Within DFT-r2SCAN, tetragonal CaHfN2 [No. 129] is found to have a density of 6.52 g/cm³, an energy above competing phases of 202 meV/atom and a cohesive energy of 6.12 eV/atom.
trigonal Bi4InTe7 [No. 164] was studied in r²SCAN+rVV10, where its density equals 7.50 g/cm³, its energy above competing phases equals 19 meV/atom, its cohesive energy equals 2.81 eV/atom and its states at Fermi level equals 0.33 per eV per atom.
trigonal Zr11PdAu3C10 [No. 147] was studied in DFT-r2SCAN, where its density equals 8.56 g/cm³, its energy above competing phases equals 47 meV/atom, its cohesive energy equals 6.99 eV/atom and its states at Fermi level equals 0.35 per eV per atom.
Within DFT-r2SCAN, rhombohedral BiScS3 [No. 161] is found to have a density of 4.84 g/cm³, an energy above competing phases of 38 meV/atom and a cohesive energy of 4.31 eV/atom.
Within r²SCAN+rVV10, monoclinic CsCa2PdSbO6 [No. 15] is found to have a density of 5.33 g/cm³, an energy above competing phases of 99 meV/atom and a cohesive energy of 4.76 eV/atom.
Within DFT-r2SCAN, orthorhombic LiTlSiO4 [No. 62] is found to have a density of 6.12 g/cm³, an energy above competing phases of 21 meV/atom and a cohesive energy of 4.87 eV/atom.
orthorhombic ZrMnAl [No. 63] was studied in DFT-r2SCAN, where its density equals 5.53 g/cm³, its energy above competing phases equals -27 meV/atom, its cohesive energy equals 4.62 eV/atom and its states at Fermi level equals 0.47 per eV per atom.
V2Se9 [C2/c] was studied in r²SCAN+rVV10, where its density equals 4.98 g/cm³, its energy above competing phases equals -5 meV/atom and its cohesive energy equals 3.58 eV/atom.
tetragonal Li4HgCdSn2S8 [No. 111] was studied in r²SCAN+rVV10, where its density equals 3.87 g/cm³, its energy above competing phases equals 2 meV/atom and its cohesive energy equals 3.44 eV/atom.
Within DFT-r2SCAN, tetragonal KAu3Ga4 [No. 123] is found to have a density of 8.89 g/cm³, an energy above competing phases of 32 meV/atom, a cohesive energy of 3.08 eV/atom and a states at Fermi level of 0.34 per eV per atom.
tetragonal Mg4ThN4 [No. 87] was studied in DFT-r2SCAN, where its density equals 5.49 g/cm³, its energy above competing phases equals 72 meV/atom and its cohesive energy equals 4.64 eV/atom.
As measured, Nb (bcc, Im-3m) has a density of 8.56 g/cm³ (polycrystal, 298 K, as-deposited CVD at 1150 C) and a cohesive energy of 173 kcal/mol (heat of sublimation). orthorhombic niobium (Nb) [No. 62] was studied in DFT-r2SCAN, where its density equals 8.53 g/cm³, its energy above competing phases equals 30 meV/atom, its cohesive energy equals 6.40 eV/atom and its states at Fermi level equals 1.20 per eV per atom.